Q: What does rev-vdW-DF2 on r2SCAN+rVV10 geometries give for one CO molecule in low-k organosilicate glass (SiCOH) with a 1:3 CH3:Si ratio (Si30C10O55H30 supercell) (at one cell's bottleneck, in a ring of 11 Si and 11 O atoms, centred 1.73 Å from the nearest atom of the undisturbed glass, closest contact O to H 2.29 Å) (remark: not checked against measurements; the glass is a bond-switching model)?
A: The permeation activation energy EP (maximum along the most favorable pathway through the glass, measured from the free gas) is 0.59 eV and the diffusion activation energy ED (maximum along the most favourable pathway through the glass, measured from the most stable site) is 0.87 eV.

Q: What does PBE0-D3(BJ) on r2SCAN+rVV10 geometries give for one Xe atom in hydrogenated a-C containing 36 atom % H (C96H54 supercell) (at one cell's bottleneck, centred 1.63 Å from the nearest atom of the undisturbed glass, closest contact Xe to H 2.22 Å) (remark: not checked against measurements; the glass is a bond-switching model)?
A: The permeation activation energy EP (maximum along the most favorable pathway through the glass, measured from the free gas) is 3.48 eV and the diffusion activation energy ED (maximum along the most favourable pathway through the glass, measured from the most stable site) is 3.95 eV.

Task: estimate the rev-vdW-DF2 on r2SCAN+rVV10 geometries result for one NH3 molecule in glassy Si4O5N2 (at one cell's bottleneck, in a ring of 7 Si, 2 N and 5 O atoms, centred 1.79 Å from the nearest atom of the undisturbed glass, closest contact N to Si 1.80 Å) (remark: not checked against measurements; a learned potential made the glass; bonds of the glass change).
Answer: permeation activation energy EP (maximum along the most favorable pathway through the glass, measured from the free gas) 1.12 eV and diffusion activation energy ED (maximum along the most favourable pathway through the glass, measured from the most stable site) 2.18 eV

Q: What does rev-vdW-DF2 on r2SCAN+rVV10 geometries give for one Kr atom in glassy Si2N2O (at one cell's bottleneck, in a ring of 5 Si, 4 N and 1 O atoms, centred 2.04 Å from the nearest atom of the undisturbed glass, closest contact Kr to Si 2.46 Å) (remark: not checked against measurements; a learned potential made the glass)?
A: The permeation activation energy EP (maximum along the most favorable pathway through the glass, measured from the free gas) is 6.30 eV and the diffusion activation energy ED (maximum along the most favourable pathway through the glass, measured from the most stable site) is 5.25 eV.

Task: estimate the r2SCAN+rVV10 result for one Ar atom in Si28B6P4O75 glass (a borophosphosilicate with Si, B and P in the atomic proportions 14:3:2) (at one cell's bottleneck, in a ring of 5 Si, 1 B, 1 P and 7 O atoms, centred 2.04 Å from the nearest atom of the undisturbed glass, closest contact Ar to O 2.60 Å) (remark: not checked against measurements; the glass is a bond-switching model).
Answer: permeation activation energy EP (maximum along the most favorable pathway through the glass, measured from the free gas) 0.98 eV, diffusion activation energy ED (maximum along the most favourable pathway through the glass, measured from the most stable site) 1.17 eV and ΔE_ZPE for the barrier to permeation 0.03 eV

Task: estimate the rev-vdW-DF2 on r2SCAN+rVV10 geometries result for one N2 molecule in glassy HfO2 (at one cell's bottleneck, centred 1.59 Å from the nearest atom of the undisturbed glass, closest contact N to Hf 2.22 Å) (remark: not checked against measurements; a learned potential made the glass; bonds of the glass change; for the intact gas, which may also react with the glass; the gas only turns or shifts at the saddle; a lower path may be missing).
Answer: permeation activation energy EP (maximum along the most favorable pathway through the glass, measured from the free gas) 4.84 eV and diffusion activation energy ED (maximum along the most favourable pathway through the glass, measured from the most stable site) 3.58 eV

Q: What does PBE0-D3(BJ) on r2SCAN+rVV10 geometries give for one Kr atom in amorphous SiO2 (at one cell's bottleneck, in a ring of 8 Si and 8 O atoms, centred 2.05 Å from the nearest atom of the undisturbed glass, closest contact Kr to O 2.69 Å) (remark: not checked against measurements; a learned potential made the glass)?
A: The permeation activation energy EP (maximum along the most favorable pathway through the glass, measured from the free gas) is 1.62 eV and the diffusion activation energy ED (maximum along the most favourable pathway through the glass, measured from the most stable site) is 1.93 eV.

Q: What does PBE0-D3(BJ) on r2SCAN+rVV10 geometries give for one HF molecule in organosilicate glass (SiCOH) with one methyl group to each Si (modelled as Si22C22O33H66) (remark: not checked against measurements; the glass is a bond-switching model; in some cells a lower path may be missing, or one of the path's saddles is unconfirmed, so the barrier may be too low, or the top is approximate, as no saddle converged)?
A: The median Ea for permeation (highest transition state on the easiest route through the glass vs. the free gas, n = 5 cells) is -0.09 eV and the activation energy for diffusion, from the most stable site to the top of the easiest path through the glass (median of 5 cells) is 0.41 eV.

Q: What does rev-vdW-DF2 on r2SCAN+rVV10 geometries give for one He atom in glassy Nb2O5 (at one cell's bottleneck, in a ring of 6 Nb and 6 O atoms, centred 2.08 Å from the nearest atom of the undisturbed glass, closest contact He to O 2.35 Å) (remark: not checked against measurements; a learned potential made the glass)?
A: The permeation activation energy EP (maximum along the most favorable pathway through the glass, measured from the free gas) is 0.20 eV and the diffusion activation energy ED (maximum along the most favourable pathway through the glass, measured from the most stable site) is 0.26 eV.

Q: What does r2SCAN on r2SCAN+rVV10 geometries give for one Ar atom in glassy AlN (at one cell's bottleneck, centred 1.41 Å from the nearest atom of the undisturbed glass, closest contact Ar to Al 2.11 Å) (remark: not checked against measurements; a learned potential made the glass; bonds of the glass change; one of the path's saddles is unconfirmed, so the barrier may be too low; a lower path may be missing)?
A: The permeation activation energy EP (maximum along the most favorable pathway through the glass, measured from the free gas) is 6.88 eV and the diffusion activation energy ED (maximum along the most favourable pathway through the glass, measured from the most stable site) is 4.94 eV.

Q: What does r2SCAN+rVV10 give for one N2 molecule in amorphous SiOCN with 11 at.% H (Si40O40N18C10H14 model) (at one cell's bottleneck, in a ring of 9 Si, 2 C, 4 N and 3 O atoms, centred 1.93 Å from the nearest atom of the undisturbed glass, closest contact N to H 2.42 Å) (remark: not checked against measurements; the glass is a bond-switching model; for the intact gas, which may also react with the glass)?
A: The permeation activation energy EP (maximum along the most favorable pathway through the glass, measured from the free gas) is 1.07 eV, the diffusion activation energy ED (maximum along the most favourable pathway through the glass, measured from the most stable site) is 1.40 eV and the ΔE_ZPE for the barrier to permeation is 0.05 eV.

Q: What does r2SCAN+rVV10 give for one He atom in glassy TiO2 (remark: not checked against measurements; a learned potential made the glass; in some cells what the saddle joins is unconfirmed, or the barrier is only a lower bound for its path)?
A: The median Ea for permeation (highest transition state on the easiest route through the glass vs. the free gas, n = 5 cells) is 1.27 eV, the ZPE-corrected permeation barrier (highest point on the lowest-barrier path through the glass, relative to the free gas, median of 5 cells) is 1.34 eV, the activation energy for diffusion, from the most stable site to the top of the easiest path through the glass (median of 5 cells) is 1.13 eV and the diffusion barrier including zero-point energy, from the lowest-energy site to the top of the easiest path through the glass (median over 5 cells) is 1.17 eV.